SrAuCu₄ [P6̄m2, no. 187] by GAM -> volume 18.7 Å³/atom